r2SCAN gives β-Ga2O3 (C2/m) with P on 1.67% of the Ga sites (6.3×10²⁰ cm⁻³) (periodic array of neutral dopants, site beside 4 O, at the undoped r2SCAN lattice, site symmetry m) (remark: not checked against measurements) a shift of the Fermi level relative to the conduction band edge due to spin-orbit coupling (rigid-band undoped host, same electron count) of 0.000 eV.

LAK on r2SCAN geometries predicts that Cl-doped wurtzite CdSe (P6₃mc) with 6.25% of the Se sites replaced by Cl (1.1×10²¹ cm⁻³) (ordered doping with neutral centers, lattice parameters constrained to undoped r2SCAN+rVV10 values, excluding spin-orbit coupling) (remark: the same calculation in HSE06 missed its lab check) has a rigid-band blue shift of the absorption edge of the undoped host at the same electron density of 1.501 eV, an electron optical mass (pristine host, rigid-band model, same carrier concentration) of 0.471 m_0 and an unscreened free-carrier plasma energy from rigid filling of the undoped host's conduction bands to the same electron concentration of 1.79 eV.

TASK on r2SCAN geometries predicts that Si3Ge (space group P-4m2) in which B replaces 1.04% of the Si atoms (3.8×10²⁰ cm⁻³) (ordered alloy, neutral-dopant supercell, site adjacent to 4 Si atoms, cell held at the pristine r2SCAN lattice, -42m point symmetry at the site, spin-orbit coupling omitted) (remark: not checked against measurements; another form is close in energy, and other methods may prefer it) has an energy of the conduction valley at 0.33 of the way from Γ to Z relative to the band edge in the undoped host of 0.254 eV and a doping-induced change in the separation from the CB minimum of the conduction valley at 0.33 along Γ→Z of 0.020 eV.

r2SCAN ΔSCF on r2SCAN+rVV10 geometries predicts that an N atom (in C9H17N2Zr; bonded to 2 C and Zr, and to Zn of the surface; one of 2 alike) of the adsorbed product of the step ZrCp(NMe2)3 → Zr(C5H5)(NMe2)2* + NMe2* on bare wurtzite ZnO(10-10) (coverage 0.75 per nm²) (remark: not checked against measurements; the product may have lower forms) has a N 1s chemical shift relative to N bonded to 2 C and Zr in gaseous cyclopentadienyltris(dimethylamido)zirconium, averaged over 3 such atoms of 0.84 eV, an initial-state part of the N 1s shift (relative to N bonded to 2 C and Zr in gaseous ZrCp(NMe2)3, a mean over 3 such atoms) of 1.92 eV and a final-state (screening) part of the N 1s shift (relative to N bonded to 2 C and Zr in gaseous ZrCp(NMe2)3, a mean over 3 such atoms) of -1.08 eV.

HSE06 on r2SCAN geometries gives BAs (F-43m) with a substitutional tellurium concentration of 2.3×10²¹ cm⁻³ (6.25% of the arsenic sublattice) (periodic neutral impurities, r2SCAN lattice of the undoped host, spin-orbit coupling neglected) (remark: this method missed its lab check) a calculated doping-induced band gap change between the host-like band edges of -0.113 eV.

HSE06 on r2SCAN+rVV10 geometries gives layered h-ZnO (constrained flat) with 8.33 cat.% Li and charge-compensating oxygen vacancies (4.17% of O sites) (fully relaxed, single Zn44Li4O46 SQS) (remark: not checked against measurements) a VBO vs. wurtzite phase, anion-site alignment of 0.11 eV and a CBM relative to wurtzite CBM (aligned at the anions) of -0.05 eV.

PBEsol predicts that polar o-Hf0.5Zr0.5O2 with 6.25% of the cations replaced by Sr and 3.12% of the O sites left vacant as compensation ((001)-oriented film at +2% epitaxial strain, biaxial, one Hf15Zr15Sr2O62 special quasirandom structure, uniform switching through the Pbcm phase, oxygen ions passing through the cation planes) (remark: not checked against measurements) has a ferroelectric switching barrier of 135.2 meV per formula unit, a relative energy of the reversed state (initial state = 0, dopants not redistributed) of 0.9 meV per formula unit and a ferroelectric polarization Ps along c, half of the total reversal 2P_s of 65.2 μC cm⁻².

HSE06 gives isolated Cr adatom on an unsupported 1T-HfS2 monolayer (remark: depends on the cell's size; such values missed their lab check) a (-1/-2) thermodynamic transition level above the valence band edge of 2.60 eV, a (-1/-2) thermodynamic transition level below the conduction band edge of -0.42 eV and a charge-state transition energy E(-1/-2) on the absolute vacuum scale of -4.46 eV.

harmonic transition-state theory on RPBE//rev-vdW-DF2 gives the reaction Al(CH3CH(CH2)CH3)(acac)* → Al(acac)* + CH3CH(CH2)CH3* on Al/Cu-terminated η2-CuAl(001) (axes b < c < a) (acac: acetylacetonate) (remark: the barrier may be too low, as DFT didn't follow the whole path; a much lower path may exist) a base-10 logarithm of the forward reaction rate constant in s⁻¹ at 200 °C of -1.5, a base-10 logarithm of the forward reaction rate constant in s⁻¹ at 300 °C of 1.2, a base-10 logarithm of the forward reaction rate constant in s⁻¹ at 400 °C of 3.2 and a log10(k_rev/s⁻¹) at 300 °C, per site at unit coverages of 6.1.

r2SCAN on r2SCAN+rVV10 geometries gives a B atom (bonded to 4 H, and to Si of the surface) of intact adsorbed BH3 on hydrogen-passivated Si(111) surface with one H per outermost Si atom (at a coverage of 0.87/nm²) a ground-state QTAIM charge of B of 1.68 e, a Bader charge on B in the core-hole state, including the charge of the hole of -0.22 e and a Bader electrons gained by the adsorbate upon core-hole creation (overestimates the charge transfer) of 0.28.

r2SCAN+rVV10 gives the reaction O-H* + O-Sn(OH)3* → (O)2Sn(OH)2* + H2O (condensation; following O-H* + SnCl4 → O-SnCl3* + HCl and then O-SnCl3* + H2O → O-SnCl2(OH)* + HCl and then O-SnCl2(OH)* + H2O → O-SnCl(OH)2* + HCl and then O-SnCl(OH)2* + H2O → O-Sn(OH)3* + HCl; the grafted Sn is bonded to one O and one OH of the surface) on hydroxylated rutile SnO2(110) with 4.7 terminal and 4.7 bridging OH groups per nm² (lateral cell area of 1.29 nm²) (remark: sensitive to the slab's thickness) a net charge of the reacting Sn atom from Bader analysis of the transition state of 2.54 e and a net charge of the reacting H atom from Bader analysis of the transition state of 0.66 e.

r2SCAN+rVV10 on rev-vdW-DF2 geometries gives an ordered monolayer of the carboxylic acid C7H6O2 (R-COOH → RCOO* + H*, R = phenyl, H* on a surface anion) on bare GeO2(110) in the rutile structure (3.74 molecules/nm², 2 per cell) (remark: this kind of calculation missed its lab check; sensitive to the slab's thickness; such changes were mostly too negative) a work function change upon coating (vacuum level shift, no band bending) of -2.89 eV.

PBEsol gives tetragonal (P42/nmc) Hf0.5Zr0.5O2 co-doped with 9.38 at.% Sc and 9.38 at.% P (cation basis) (fully relaxed, single Hf13Zr13Sc3P3O64 SQS) (remark: the same calculation in r2SCAN+rVV10 missed its lab check; the tetragonal cell is distorted, and is tetragonal only on average) a total energy difference with respect to the polar Pca2_1 polymorph of -126.1 meV per formula unit.

DD-RSH-CAM gives the point defect Si_Se in orthorhombic Sb2Se3 in Pnma (Wyckoff 4c, CN = 3 (Sb), d_avg = 2.87 Å) a shortest Si–Se separation, defect charge +4 of 2.27 Å, a Si off-site displacement, q = +4 of 1.31 Å, a shortest Si–Se separation, defect charge +2 of 2.31 Å, a Si off-site displacement, q = +2 of 0.65 Å, a shortest Si–Se separation, defect charge 0 of 2.43 Å and a Si off-site displacement, q = 0 of 0.81 Å.

HSE06 predicts that the point defect As_B in zinc-blende BAs (spin-polarized, total moment 0 μB at charge state +2 and 1 μB at charge state +1) (remark: such values missed their lab check) has a relaxation energy in charge state +2, from the equilibrium geometry of charge state +1 of 0.07 eV, a mean number of phonons emitted (Huang–Rhys factor) on relaxing in charge state +2 from the charge +1 geometry of 2.3, a ħω_eff, charge state q = +2, along the +2/+1 configuration coordinate of 33 meV, a relaxation energy in charge state +1, from the equilibrium geometry of charge state +2 of 0.07 eV, a mean number of phonons emitted (Huang–Rhys factor) on relaxing in charge state +1 from the charge +2 geometry of 2.3 and a ħω_eff, charge state q = +1, along the +2/+1 configuration coordinate of 32 meV.

LAK with a full core hole on r2SCAN geometries predicts that an O atom (neighbours Ga at 1.90 Å (which has 4 O), Ga at 2.02 Å (5 O), In at 2.04 Å (4 O); 3.97 Å from the defect) at an O vacancy (charge +2; the missing O was bonded to 3 Ga; nearest metals Ga at 2.1 Å, Ga at 2.4 Å, Ga at 2.5 Å, In at 3.2 Å and Ga at 3.3 Å) in a-InGaO (In:Ga = 1:2) (1 eV smearing, energy calibration from the experimental ZnO peak position) (remark: not checked against measurements; a learned potential made the glass) has a cross section at the 1st of 4 maxima in the O K-edge NEXAFS spectrum of 1.13 Mb, an O K-edge XAS intensity at the top of peak 2 of 4 (as a cross section) of 0.70 Mb, a photoabsorption cross-section σ at the 3rd of 4 O K-edge peaks of 0.54 Mb and an O K-edge XAS peak cross-section (peak 4 of 4) of 0.41 Mb.